Simulation summary

At the DFT-r2SCAN level, the S interstitial (S_i) in tantalum carbide (space group Fm-3m, #225) (kick-out geometry (lowest energy), S in the C site with the ejected C nearby, neighbours of S: 1 C, 6 Ta, host C moved off lattice positions, S source H2S, by-product H2) (remark: not checked against measurements; the small cell strains the interstitial, raising its energy) shows a solution energy E_sol excluding zero-point energy of 7.19 eV and a zero-point-corrected energy of solution ΔE_sol of 7.12 eV.

According to DD-PBE0 on HSE06 geometries, the Mg–Y complex (MgAl–YAl) in aluminum nitride (charge 0, spin 1/2, about Cs symmetry, nucleus: Al with 4 N at 1.85 to 1.88 Å, 1.87 Å from the atom with the most spin, mean of 2 alike) has a ²⁷Al quadrupolar coupling constant of -5.21 MHz and a local spin population from Voronoi analysis of -0.004 electrons.

At the optB88-vdW//rev-vdW-DF2 level, the reaction Ru(PhEt)(chd)* + O* → Ru(PhEt)* + cyclo[CH(O)CH2CH2CHCHCH]* on Ru(10-15) (PhEt: ethylbenzene, chd: 1,3-cyclohexadiene) (remark: the same calculation in rev-vdW-DF2 missed its lab check; a bond is so stretched that an adsorbate may be little more than its pieces; an adsorbate's ring lies on the surface, and has nearly left its metal; the saddle is only one stage's, and another may be higher; the barrier may be too low, as DFT didn't follow the whole path; the barrier may be far too high, as the path may not begin at the reactant's lowest pose; the path may not begin at the reactant's pose; DFT didn't follow the whole path; the saddle is mainly another motion than the bond's breaking) shows a reaction barrier referenced to the separately adsorbed reactants of 2.81 eV.

At the DFT-r2SCAN level, palladium monosilicide (space group Pnma, #62) (MnP prototype, b < a < c setting, pure shear stress on (001) along [010], other strains free to relax) (remark: the structure may change to another form before the highest stress) shows a normal strain εn across the shear plane at γ = 11.4% of 2.9 %, a normal strain εn across the shear plane at γ = 12.2% of 3.6 % and a normal strain εn across the shear plane at γ = 14% of 4.4 %.

At the DFT-r2SCAN level, interstitial hydrogen near the interface of SiO2 on (001) Si under a biaxial compression of 1.5% (depth of 1.4 Å in amorphous SiO2 from interface 1, 1 Si neighbor(s) in charge state +1, 1 O neighbor(s) in charge state -1) (remark: one site in one model; its rebonding leaves an atom further out short of a bond; the H stays a proton, with its electrons on the stack's own atoms; the same calculation in HSE06 missed its lab check) shows an effective U for charge state 0 of -0.40 eV.

According to DFT-r2SCAN, ZnTe (F-43m) with Sb replacing 3.12% of the Te atoms (5.6×10²⁰ cm⁻³) (periodic dopant array, charge state q = 0, cell fixed to the undoped r2SCAN+rVV10 lattice, no SOC) (remark: the same calculation in HSE06 missed its lab check) has a calculated shift in band-gap energy when the undoped host is given as many holes, balanced by a uniform negative background charge of 0.010 eV, a shift of the absorption edge to higher energy in the dopant-free host with the same number of holes in jellium of 0.300 eV, an optical effective mass of the undoped host with the same number of holes in a jellium background of 0.525 mₑ and a ħω_p (unscreened, undoped host with jellium background, equal hole density) of 1.21 eV.

At the RPBE//r²SCAN+rVV10 level, the reaction O-H* + AlMe3 → O-AlMe2* + CH4 (first ligand exchange) on Si(111), with one OH on each top Si atom (slab area 1.15 nm² per cell) (remark: not checked against measurements) shows an E(pre-reaction complex) − E(surface) − E(gas-phase reactant) of 0.01 eV, a reaction energy after byproduct desorption, relative to the separated reactants of -1.58 eV, a ΔE_rxn (separated reactants → separated products, best site found) of -1.61 eV and a reaction energy ΔE from non-interacting reactants to adsorbed products, desorption not included of -1.31 eV.

At the BEEF-vdW on rev-vdW-DF2 geometries level, an ordered monolayer of the thiol C10H5F17S (R-SH → RS* + H*, R = 1H,1H,2H,2H-perfluorodecyl, H* on a surface anion) on bare hexagonal La2O3(0001) (packing density 3.74 molecules/nm², 2 per supercell) (remark: this kind of calculation missed its lab check; such changes were mostly too negative; includes a rearrangement of the surface) shows a coating-induced vacuum level shift without band bending of 1.44 eV.